crystal  system  functional  remark  Mo 3d5/2 XPS peak position on a Fermi-referenced binding-energy scale calibrated with one measured line [eV]  Mo 3d5/2 relative binding energy (substrate line set to zero) [eV]
clean (110) surface of molybdenum  surface Mo atom (bonded to 10 Mo, and to F of the adsorbate; level with the adsorbate-free surface's top heavy atom; one of 3 alike) beside reacted CF2 (split into CF (on Mo) and F (on Mo)), surface concentration Γ = 0.89 nm⁻²  PBEsol ΔSCF on r2SCAN+rVV10 geometries  its lab check passed, but had no case like this; other products may be lower  227.82  -0.08